DFT results

## ordered W0.5Mo0.5S1.25Se0.75, nanosheet, in-plane uniaxial ε = +2.4%, ⊥ shortest lattice translation
optB88-vdW results
directional harmonic mean hole mass ⟨1/mh*⟩⁻¹: 2.340 m_e
energy difference ΔE with respect to the unstrained lattice: 6.469 meV/atom
uniaxial stress (tension positive): 2.780 N/m

## ordered W0.5Mo0.5S2 (Cm, #8), -3.6% biaxial strain parallel to (100), zero out-of-plane strain
r²SCAN+D3(BJ) results
directional harmonic mean hole mass ⟨1/mh*⟩⁻¹: 0.819 m_e
energy difference ΔE with respect to the unstrained lattice: 48.74 meV/atom
mean in-plane stress σ∥ (positive = tensile): -12.84 GPa

## La4CuAlO8 (C2/m), +2.4% biaxial strain in the (010) plane, other dimensions held
GGA-PBEsol results
remark: doubtful
directional harmonic mean hole mass ⟨1/mh*⟩⁻¹: 2.596 m_e

## Pb2TiSnO6 (Fm-3m, #225)
GGA-PBEsol results
directional harmonic mean hole mass ⟨1/mh*⟩⁻¹: 0.529 m_e

## KBr (Pm-3m)
optB86b-vdW results
directional harmonic mean hole mass ⟨1/mh*⟩⁻¹: 1.057 m_e

## NaAs (P212121), at 4 GPa
GGA-PBEsol results
directional harmonic mean hole mass ⟨1/mh*⟩⁻¹: 0.600 m_e

## GeSi6C7 (R3m, #160), -0.5% uniaxial strain parallel to [11-20]
GGA-PBE results
directional harmonic mean hole mass ⟨1/mh*⟩⁻¹: 0.608 m_e
energy difference ΔE with respect to the unstrained lattice: 0.371 meV/atom
uniaxial stress (tension positive): -2.238 GPa

## In5AlP3As3 (P3m1, #156)
PBE+D3(BJ) results
directional harmonic mean hole mass ⟨1/mh*⟩⁻¹: 0.086 m_e

## Rb2ScAgCl6 (P4/mmm, #123), +2% uniaxial strain parallel to [110]
GGA-PBE results
directional harmonic mean hole mass ⟨1/mh*⟩⁻¹: 0.832 m_e

## ordered Hf0.5Zr0.5Se2 (P-4m2, #115)
GLLB-SC results
remark: doubtful
directional harmonic mean hole mass ⟨1/mh*⟩⁻¹: 0.531 m_e

## In2GaAl3N6 (P3m1, #156)
rSCAN results
remark: doubtful
directional harmonic mean hole mass ⟨1/mh*⟩⁻¹: 0.807 m_e

## CSiO4 (P-6m2, #187)
r²SCAN results
remark: doubtful
directional harmonic mean hole mass ⟨1/mh*⟩⁻¹: 1.915 m_e

## B4N3P (Imm2, #44)
PBE+D3(BJ) results
remark: doubtful
directional harmonic mean hole mass ⟨1/mh*⟩⁻¹: 0.437 m_e

## BiSbSTe2 (R3m), -2% biaxial strain in the (0001) plane
DFT-LDA results
remark: doubtful: the gap is so narrow that the bands may be inverted
directional harmonic mean hole mass ⟨1/mh*⟩⁻¹: 0.070 m_e

## ordered Ge0.5Si2.5N4 (I-4, #82), +1.6% equibiaxial strain in (001)
DFT-LDA results
remark: doubtful
directional harmonic mean hole mass ⟨1/mh*⟩⁻¹: 1.331 m_e

## Li2BiNbO6 (R3), -1.5% biaxial strain in the (0001) plane
GGA-PBEsol results
remark: doubtful
directional harmonic mean hole mass ⟨1/mh*⟩⁻¹: 2.216 m_e